formula & symmetry & system & theory & hole mass in HSE06, in the lightest direction [mₑ] & assured density-of-states mass of the holes in HSE06 [mₑ] & complexity factor of the holes in HSE06 & assured complexity factor of the holes in HSE06 & least vertical distance from the holes' band to the next, near its edge, in HSE06 [eV] \\
\hline
orthorhombic Mg3In2AlP3Se3 & Pmn21, No. 31 & carriers: holes & HSE06 & 0.20 & 1.28 & 5.1 & 4.3 & 0.14 \\